Computed values

Formula & Symmetry & Case & Theory & Remark & Result \\
\hline
ordered Hf0.5Zr0.5O2 & #7 & V_O-V_O complex, polar orthorhombic phase, Hf and Zr in alternate (001) planes, charge -1, spin 1/2, on the O site with 2 Hf and 2 Zr at a mean 2.19 Å and the O site with 2 Hf and 2 Zr at a mean 2.19 Å, about C1 symmetry, nucleus: Zr with 6 O at 2.07 to 2.24 Å, 3.4 Å from the atom with the most spin & r2SCAN on HSE06 geometries & hardly checked against measurements for such a metal; this charge is never the stable one; much of the isotropic part may be the PAW potential's error; the isotropic part is numerically unsure by about 3 MHz; the orbital term is left out, and may be large; the isotropic part lacks core polarization; in a test radical the isotropic part was over 25% off the all-electron value & isotropic ⁹¹Zr hyperfine coupling a 15.6 MHz \\
a-In–Ga–Zn–O with cation ratio In:Ga:Zn = 10:1:1 & - & O atom (neighbours Ga at 1.85 Å (which has 4 O), In at 2.09 Å (4 O), In at 2.11 Å (3 O); 3.23 Å from the defect) at an O vacancy holding one H (charge -1; as H on metal; the missing O was bonded to 3 In; nearest metals In at 2.1 Å, In at 2.1 Å, In at 3.1 Å, In at 3.6 Å and Ga at 3.7 Å) & DFT (r2SCAN) & not checked against measurements; a learned potential made the glass; it may ionize in a larger cell; metals trap two of the electrons, and in HSE06 such forms are almost never as stable as charge +1; includes a lasting rearrangement of the glass; without the cell's charged background, about 0.2 eV higher per unit of positive charge; with the core hole its sign may differ & initial-state O 1s binding-energy shift (relative to its element's mean in the defect-free film) 0.34 eV; initial-state O 1s binding-energy shift (relative to the same atom without the defect) -0.51 eV \\
β-Si3N4(0001) with 6.0 NH2 and 6.0 NH per nm² & - & reaction N-H* + SiH3(NiPr2) → N-SiH2(NiPr2)* + H2 (first ligand exchange), 1.50 nm² cell & HSE06-D3(BJ)//r2SCAN+rVV10 with a ωB97M-V cluster correction & r2SCAN+rVV10 missed its lab check on barriers; a higher saddle may lie on the way & activation barrier (from the adsorbed state) 1.59 eV; transition-state energy (relative to the separated reactants) 0.98 eV; reverse barrier (from the adsorbed products) 2.10 eV; overall barrier (largest rise from any state to a later one, desorption included) 1.59 eV \\
SrPtSi & P213 & r2SCAN structure & r2SCAN + spin-orbit coupling & - & ballistic conductance per area (across the (001) plane) 0.164 ×10¹⁵ S/m²; ballistic conductance per area (across the (110) plane) 0.178 ×10¹⁵ S/m²; ballistic conductance per area (across the (111) plane) 0.186 ×10¹⁵ S/m² \\
gaseous Hf(NMe2)2 & - & name: bis(dimethylamido)hafnium & PBE0-D3(BJ)//ωB97X-D3(BJ) & not checked against measurements & vertical ionization energy 5.80 eV; adiabatic ionization energy 5.61 eV \\
(112) slab of tetragonal MoSi2 with one In atom substituted at the Mo site 5.0 Å below its Si-terminated surface & - & - & BEEF-vdW on rescaled rev-vdW-DF2 geometries & the same calculation in rev-vdW-DF2 missed its lab check on pure metals & substitution energy (In taken from gaseous InH3 minus 3/2 H2, Mo returned to solid Mo) 2.74 eV \\
a-In-Zn-O (cation ratio In:Zn = 1:3) & - & O atom (bonded to 4 Zn; 3.13 Å from the defect) at an O vacancy holding one H (charge -1; as H on metal; the missing O was bonded to 1 In and 3 Zn; nearest metals In at 1.4 Å, Zn at 1.8 Å, Zn at 2.1 Å, Zn at 2.7 Å and Zn at 3.3 Å) & DFT (r2SCAN) & not checked against measurements; a learned potential made the glass; it may ionize in a larger cell; metals trap two of the electrons, and in HSE06 such forms are almost never as stable as charge +1; without the cell's charged background, about 0.2 eV higher per unit of positive charge; with the core hole its sign may differ & initial-state O 1s binding-energy shift (relative to its element's mean in the defect-free film) -0.46 eV; initial-state O 1s binding-energy shift (relative to the same atom without the defect) 0.01 eV \\
interstitial Cu in amorphous MgSiO3 & - & charge: 0, configurational average over supercells & DFT (r2SCAN) & not checked against measurements; a learned potential made the glass & barrier to migrate 10 Å from its lowest site 1.66 eV \\
gas-phase ion-pair formation e⁻ + Zn(EtCp) → Zn⁺ + EtCp⁻ + e⁻ & - & - & ωB97M-V//ωB97X-D3(BJ) & not checked against measurements & thermochemical threshold energy at 0 K 8.32 eV \\
beta-gallia & - & point defect N_i, charge 0, at a 3-fold site of O, C1 symmetry, local vibrational mode: the only one, mainly a stretch of O-N & DFT (r2SCAN) & its lab check passed, but had no case like this & harmonic wavenumber 1252 cm-1; harmonic wavenumber (¹⁵N in place of ¹⁴N at the defect's N) 1230 cm-1; harmonic wavenumber (¹⁸O in place of ¹⁶O at an O 1.33 Å from the defect's N) 1218 cm-1 \\
β-ZrF4(100) & - & ligand transfer F* + AlCl(CH3)2 → CH3* + AlFCl(CH3), which hands CH3 to a top Zr atom (originally bonded to 6 F; already with 2 CH3 in place of as many F), 1.54 nm² cell & rev-vdW-DF2//r2SCAN+rVV10 & r2SCAN+rVV10 missed its lab check on barriers; a higher saddle may lie on the way; a lower path may exist; the barrier may be largely the molecule's release from another site; the ligand ends on another atom; the saddle may be that of another motion; this method's largest rise lies between other states & overall barrier (largest rise from any state to a later one, desorption included) 2.46 eV \\
a-Ga-Zn-O (cation ratio Ga:Zn = 5:1) & - & Zn atom (bonded to 4 O at 1.89 to 2.24 Å), pristine, quenched model 1 & r2SCAN with semicore states & such values missed their lab check; a learned potential made the glass & quadrupole coupling C_Q of ⁶⁷Zn 37.3 MHz \\
Co substituting for Si at the coincidence interface of B20 CoSi(001) with O-terminated α-quartz SiO2(0001) & - & substituting for Si 1.0 Å from the interface plane, one antisite atom per 1.54 nm², matched at 8:7 surface cells, rotated by 0°, SiO2 strained by 2.9% and 1.8% & DFT (r2SCAN) & not checked against measurements; an idealized interface, with no sites tried inside the SiO2; the partner has distorted; the host has moments that may be an artifact; the interface was relaxed in a higher electronic state & segregation energy from a substitutional site in bulk CoSi (negative if bound) -0.59 eV \\
gas-phase reaction Ge(NEtMe)4 → GeH(NEtMe)3 + MeN=CHMe & - & - & ωB97M-V//PBE0-D3(BJ) & not checked against measurements & reaction enthalpy at 298 K 105.5 kJ/mol; Gibbs energy of reaction at 298 K and 1 bar 42 kJ/mol; Gibbs energy of reaction at 500 K and 1 bar -2 kJ/mol; Gibbs energy of reaction at 700 K and 1 bar -46 kJ/mol \\
gas-phase abstraction Pt(MeCp)(CH3)3 + NH2 → Pt(cyclo[C(CH2)CHCHCHCH])(CH3)3 + NH3 & - & - & transition-state theory with Eckart tunneling on PW6B95-D3(BJ)//ωB97X-D3(BJ) & not checked against measurements & log10 of the rate constant in cm³ molecule⁻¹ s⁻¹ (100 °C, high-pressure limit) -15.4; log10 of the rate constant in cm³ molecule⁻¹ s⁻¹ (200 °C, high-pressure limit) -15.1; log10 of the rate constant in cm³ molecule⁻¹ s⁻¹ (300 °C, high-pressure limit) -14.9; log10 of the rate constant in cm³ molecule⁻¹ s⁻¹ (400 °C, high-pressure limit) -14.6 \\
amorphous In2O3 & - & H atom (neighbours In at 1.93 Å (which has 5 O), In at 2.03 Å (6 O); nearest O at 2.53 and 2.59 Å) at interstitial H (charge -1; as H on metal; nearest metals In at 1.9 Å, In at 2.0 Å, In at 2.9 Å, In at 3.0 Å and In at 3.2 Å) & HSE06 on r2SCAN geometries & such values missed their lab check, which had only other elements; a learned potential made the glass; usually not the lowest form at this charge; the sign means little, as η is near 1 & quadrupole coupling C_Q of ²H -0.026 MHz; field-gradient asymmetry η 0.93 \\
hydroxylated m-ZrO2(-111) surface at a bridging OH coverage of 4.5 nm⁻² & - & band of the bend of OH bonded to two Zr (one mode per cell) at the reacting site before the step O-H* + SiMe3(NMe2) → O-SiMe3* + HNMe2, in-plane cell area of 1.3 nm² & DFT (PBEsol) & not checked against measurements; rough, from few k-points & infrared intensity (per cell, summed over both in-plane directions) 160 km/mol \\
reaction Al(CH3)* + H* → Al* + CH4* on Al/Ir-terminated IrAl(110) & - & - & r2SCAN+rVV10//rev-vdW-DF2 & the same calculation in rev-vdW-DF2 missed its lab check & activation barrier from the separately adsorbed reactants 2.04 eV \\
Si44N62H26 supercell representing amorphous SiN:H with 20 at% H & - & reaction Si-H + H2O → Si-OH + H2 of one molecule with one Si-H bond, at one 1.48 Å bond picked as typical, with the attacked Si bonded to H at 1.48, N at 1.73, N at 1.74 and N at 1.81 Å, and the leaving H to 1 Si, at the transition state & r2SCAN+rVV10 & the glass is a bond-switching model & Bader charge of the attacked Si 3.03 e; Bader charge of the leaving H -0.65 e; Bader charge of the molecule's O -1.36 e; Bader charge of the transferred H 0.60 e \\
monoclinic hafnium dioxide & #14 & point defect C_Hf, 1E20 defects/cm3 of charge -4, C shifted off its lattice site (interstitial-like, adjacent vacancy), no phonon scattering by carriers, direction-averaged & r2SCAN + T-matrix and Boltzmann transport & this method missed its lab check on dopants that give free carriers; the host's anharmonic force constants fit less well than usual & lattice thermal conductivity at 300 K (with only the defect's mass change) 12.2 W/(m K) \\
VSi2 (vanadium disilicide) & #180 & point defect C_Si & PBEsol + defect scattering theory & not checked against measurements; only the initial slope, as a whole at.% may add far less & residual resistivity in the dilute limit (averaged over directions) 14.0 μΩ cm per at.% \\
Al3Sc (scandium trialuminide) & #221 & point defect Sc_i & RPBE & the same calculation in r2SCAN missed its lab check on diffusion in compounds; its lowest form is Sc on Al's site plus Al interstitial & migration barrier 0.72 eV; activation energy of diffusion, formation plus migration (stoichiometric crystal at 300 °C) 4.57 eV; saddle-point energy relative to the unreconstructed defect 0.63 eV \\
amorphous In-Ga-Zn oxide (In:Ga:Zn = 2:1:1) & - & O atom (neighbours In at 2.09 Å (which has 5 O), In at 2.12 Å (4 O), In at 2.18 Å (6 O), In at 2.53 Å (6 O); 2.87 Å from the defect) at interstitial H (charge -1; as H on metal; nearest metals In at 1.7 Å, Zn at 2.3 Å, Ga at 3.0 Å, In at 3.4 Å and In at 3.4 Å) & LAK on r2SCAN geometries & such values missed their lab check; a learned potential made the glass; usually not the lowest form at this charge & quadrupole coupling C_Q of ¹⁷O 3.23 MHz; field-gradient asymmetry η 0.33 \\
gaseous SiH3(hmds) & - & name: (bis(trimethylsilyl)amino)silane & ωB97X-D3(BJ) & - & Si-H distance (center to ligand) 1.489 Å; Si-N distance (center to ligand) 1.725 Å; smallest H-Si-H angle (at the central atom) 107 degrees; largest H-Si-H angle (at the central atom) 108 degrees; smallest H-Si-N angle (at the central atom) 109 degrees; largest H-Si-N angle (at the central atom) 113 degrees \\
adsorbed CH3CH2O on a ruthenium (0001) surface already covered with 1.3 ethylbenzene molecules per square nanometer & - & 1.59 nm² cell, PhEt: ethylbenzene & r2SCAN+rVV10//rev-vdW-DF2 & the same calculation in rev-vdW-DF2 missed its lab check on clean surfaces; the clean surface's cell may differ in width & change in adsorption energy from the clean surface (positive if weaker) 0.22 eV \\
isolated neutral Be–Ca atom pair & - & classical trajectories on the repulsive branch of the lowest potential curve found, at the stated c.m. energy & scalar-relativistic ωB97M-V & not checked against measurements & momentum-transfer cross section (at 100 eV) 1.95 Å²; momentum-transfer cross section (at 300 eV) 0.926 Å²; momentum-transfer cross section (at 1000 eV) 0.355 Å²; momentum-transfer cross section (at 3000 eV) 0.128 Å² \\
a-In–Ga–Zn–O with cation ratio In:Ga:Zn = 2:2:1 & - & Ga atom (bonded to 4 O at 1.79 to 1.89 Å), pristine, quenched model 4 & HSE06 on r2SCAN geometries & such values missed their lab check; a learned potential made the glass & quadrupole coupling C_Q of ⁷¹Ga -13.3 MHz \\
anatase titania & - & point defect Cr_Ti, ground-state configuration in each charge state & DD-r2SCAN & not checked against measurements & relaxation volume (charge +1, Fermi level at the valence band top) -1.3 Å³; relaxation volume (charge +1, Fermi level at the conduction band bottom) -1.6 Å³ \\
Cu (copper) & #225 & Ir on Cu's site at the 1/2⟨110⟩ 60° dislocation, 1/2⟨110⟩(111) slip system, dislocation line along ⟨110⟩, one defect every 7.6 Å along the dislocation & RPBE on PBEsol geometries & the same calculation in r2SCAN missed its lab check & binding energy to the dislocation (positive if they attract) 0.02 eV \\
amorphous SiO2 with 4.1 OH/nm² & - & MoCl5 adsorbed on a full inhibitor layer of butanoic acid (bound by nPrCOOH + OH* → C4H7O2* + H2O; 3.4 per nm²), 10 Pa gas pressure, 1.45 nm² cell & transition-state theory on r2SCAN+rVV10 & not checked against measurements; one patch of a glass that a learned potential made; the slab has a lower form; with estimated vibrations & log10 of the equilibrium fractional coverage by the intact molecule, ignoring reactions (400 °C) -4.4 \\
SiF_ads + H_ads → HF_ads + Si_ads on nickel-terminated δ-Ni2Si(100) (lattice constants b < a < c) & - & - & optB88-vdW//rev-vdW-DF2 & the same calculation in rev-vdW-DF2 missed its lab check & activation barrier from the separately adsorbed reactants 1.83 eV \\
rupture of the silicon-silicon bond in SiH(OSiH3)2-SiH3 (a molecular model of native oxide on Si) on attack by the OH⁻ ion in water & - & 3 extra explicit H2O, [etchant] = 1 M, associative pathway & r2SCAN-D4/SMD//B3LYP-D4 & this method missed its lab check; rough, as its top isn't a saddle & Gibbs energy barrier at 25 °C (largest rise from the reactants or any minimum reached first) 39.8 kJ/mol; log10 of the Eyring rate per bond in s⁻¹ (25 °C, 1 mol/L of etchant) 5.8 \\